Computed values

formula & space group & system & functional & remark & result \\
\hline
tetragonal HfO$_6$Sr$_2$Ti & I4/m & - & DFT (PBEsol) & doubtful & hole mass (harmonic mean over directions) 1.842 m_e \\
Sc3Co2Al4 & P-6 & spins alternating (0001) planes & optB86b-vdW & doubtful: it includes the strain energy of another functional's geometry & energy relative to the ferromagnetic start 1.14 meV per Co atom \\
rhombohedral CdPb$_3$Te$_4$ & R$\bar{3}$m & (0001) in-plane biaxial strain of +1.2% & HSE06 hybrid DFT & - & mean electron effective mass 0.14 m_e \\
orthorhombic nickel trialuminide & Pmmm & (001) in-plane biaxial strain of +0.8% & PET-OMAD-S (machine-learned potential) & without LO-TO splitting & highest zone-center phonon frequency 432 cm-1 \\
rhombohedral La$_2$O$_6$PbSr & R$\bar{3}$ & - & SevenNet-l3i5 (machine-learned potential) & without LO-TO splitting & highest zone-center phonon frequency 526 cm-1 \\
tetragonal Si$_2$Ti$_2$Zr & P4/mbm & -1% uniaxial deformation along [001] & PET-OMat-S (machine-learned potential) & - & energy relative to the unstrained cell 0.641 meV/atom; uniaxial stress, positive in tension -1.259 GPa \\
Cd3In & Pm-3m & +2.4% biaxial strain in the (001) plane & r2SCAN-L & - & volume 23.8 Å³/atom \\
monoclinic C$_2$H$_8$N$_6$NiS$_2$ & P2$_1$/c & 4 GPa & DD-r2SCANH & - & calculated band gap 4.50 eV \\
cubic Ba$_2$FeO$_6$Sc & Fm$\bar{3}$m & - & HSE06 hybrid DFT & - & net magnetic moment 0.30 μB/atom \\
monoclinic HfNb$_2$TaW$_4$ & C2/m & - & DFT (PBEsol) & - & formation energy 0.02 eV/atom \\
AgCd & Pm-3m & +2.25% biaxial strain in the (001) plane, other dimensions held & DFT (PBEsol) & without LO-TO splitting & highest zone-center phonon frequency 124 cm-1 \\
rhombohedral O$_6$ScY$_3$ & R$\bar{3}$ & - & vdW-DF2 & doubtful & hole mass (harmonic mean over directions) 1.585 m_e \\
La3TiAl2O9 & P-3m1 & at 3 GPa & PBEsol+DMFT & - & largest lasting moment of a d shell in the paramagnet 0.895 μB; largest instantaneous moment of a d shell 1.361 μB \\
monoclinic SbSc$_3$Te$_2$ & C2/m & ordered, space group C2/m & DFT (PBEsol) & - & volume 24.6 Å³/atom \\
monoclinic Se$_2$Sr & C2/c & - & optB88-vdW & - & shear modulus (Hill average) 17.22 GPa; Young's modulus (Hill average) 45.39 GPa; Poisson's ratio (Hill average) 0.318; longitudinal speed of sound in a polycrystal 3.727 km/s; transverse speed of sound in a polycrystal 1.927 km/s; elastic Debye temperature 208.3 K \\
orthorhombic Au$_{12}$SbSn$_3$ & Fmm2 & - & r2SCAN meta-GGA & - & density of states within about 0.4 eV of the Fermi level 0.256 states/eV per atom \\
tetragonal MnNiZn$_2$ & I4/mmm & 3 GPa & r2SCAN meta-GGA & - & net magnetic moment 0.97 μB/atom \\
tetragonal Al$_4$Pt$_3$Ru & P4/mmm & - & r2SCAN meta-GGA & - & lattice constant a 4.110 Å; lattice constant c 6.639 Å; density 11.76 g/cm³; mean distance to the nearest neighbour 2.624 Å \\
rhombohedral Ag$_2$Cl$_6$KSb & R3 & - & WC & - & mean electron effective mass 1.04 m_e \\
trigonal Co$_2$Ni & P$\bar{3}$m1 & - & EAM (force field) & - & bulk modulus 179 GPa \\
orthorhombic NSi$_3$ & Cmmm & - & r2SCAN+rVV10 & - & calculated band gap 0.00 eV \\
tetragonal C$_2$NiSc & P4/nmm & - & PET-OMat-S (machine-learned potential) & - & elastic constant C44 57.24 GPa; Poisson's ratio (Hill average) 0.293; longitudinal speed of sound in a polycrystal 7.591 km/s; transverse speed of sound in a polycrystal 4.110 km/s; elastic Debye temperature 628.3 K \\
tetragonal Co$_3$Ni$_2$ & I4/mmm & - & PET-OMat-S (machine-learned potential) & - & elastic constant C44 138.7 GPa; Poisson's ratio (Hill average) 0.266; longitudinal speed of sound in a polycrystal 5.835 km/s; transverse speed of sound in a polycrystal 3.296 km/s; elastic Debye temperature 493.6 K \\
trigonal Ge$_2$SeSnTe$_2$ & P$\bar{3}$m1 & (11$\bar{2}$0) in-plane biaxial strain of +3% & r2SCAN meta-GGA & - & lattice constant a 4.305 Å; lattice constant c 10.71 Å; density 5.920 g/cm³; mean distance to the nearest neighbour 2.965 Å; shortest distance from Te to its first shell of neighbours 3.020 Å; longest distance from Te to its first shell of neighbours 3.219 Å \\
Hf6AlGaN2 & Amm2 & +1.6% uniaxial strain along [001] & r2SCAN meta-GGA & - & longest distance from Hf to its first shell of neighbours 2.257 Å; mean transverse strain -0.424 % \\
rhombohedral thorium nitride fluoride & R$\bar{3}$m & - & r2SCAN+D3(BJ) & - & mean electron effective mass 1.17 m_e \\
monoclinic Ge$_3$SrTe$_4$ & Pm & - & GW (G0W0 from r2SCAN) & - & calculated smallest direct gap 0.919 eV; median energy of the optical transitions 2.800 eV \\
tetragonal As$_2$MoNi$_9$ & P4/mmm & in the MoNi$_9$Sb$_2$ lattice & v2-sregTM & - & net magnetic moment 0.22 μB/atom \\
trigonal AlAs$_2$In$_3$Sb$_2$ & P3m1 & - & optB86b-vdW & - & volume 30.7 Å³/atom \\
hexagonal AsC$_2$SbSc$_4$ & P$\bar{6}$m2 & (11$\bar{2}$0) in-plane biaxial strain of +0.5% & r2SCAN meta-GGA & - & lattice constant a 3.436 Å; lattice constant c 13.66 Å; density 4.787 g/cm³; mean distance to the nearest neighbour 2.470 Å; shortest distance from As to its first shell of neighbours 2.784 Å; longest distance from As to its first shell of neighbours 2.802 Å \\
TiNbGaC & P-6m2 & - & HSE06 hybrid DFT & - & elastic constant C33 296.1 GPa; elastic constant C44 133.7 GPa; Poisson's ratio (Hill average) 0.223; longitudinal speed of sound in a polycrystal 7.131 km/s; transverse speed of sound in a polycrystal 4.258 km/s; elastic Debye temperature 584.8 K \\
triclinic C$_6$H$_{16}$Al$_2$Cl$_4$N$_2$ & P$\bar{1}$ & -1% uniaxial deformation along [010] & rVV10 & - & calculated smallest direct gap 5.484 eV \\